First-principles data

orthorhombic NiHfAs2 [Pnma] was studied in HSE06, where its density of states within about 0.4 eV of the Fermi level equals 0.344 states/eV per atom.
A neutral Sc vacancy defect (Vac_Sc) (next to 1 Au and 6 Ga) in orthorhombic Sc4AuGa3 [Pmm2] (simulation box of 32 atoms) was studied in r2SCAN, where its density of states within about 0.4 eV of the Fermi level equals 0.719 states/eV per atom.
CoPt3Cu4 [P-1] was studied in HISS, where its density of states within about 0.4 eV of the Fermi level equals 0.238 states/eV per atom, its spin polarisation near the Fermi level equals -4.11 % and its largest spin moment on one atom equals 2.391 μB.
Within PBEsol, an In-for-Ge substitution (In_Ge) (site 5 of 8) in orthorhombic Sn3Ge8Si [Pmm2] (sublattice concentration 1/16) is found to have a density of states within about 0.4 eV of the Fermi level of 0.139 states/eV per atom.
Within PBEsol, hexagonal Lu3NiGa2In3 [P-62m] is found to have a density of states within about 0.4 eV of the Fermi level of 0.302 states/eV per atom.
Within OFR2, Ta at a substitutional site (Ta_Bi) in rhombohedral bismuth (sublattice concentration 1/32) (remark: doubtful) is found to have a density of states within about 0.4 eV of the Fermi level of 0.404 states/eV per atom.
A neutral native N interstitial (N_i) in trigonal Cr2NbMoN4 [P3m1] (simulation box of 32 atoms) was studied in PBEsol, where its density of states within about 0.4 eV of the Fermi level equals 0.454 states/eV per atom, its spin polarisation near the Fermi level equals 0.17 %, its net spin moment of the cell equals 0.310 μB and its largest spin moment on one atom equals 1.078 μB.
Within r2SCAN+SOC, cubic Sc3TlB [Pm-3m] is found to have a density of states within about 0.4 eV of the Fermi level of 0.805 states/eV per atom.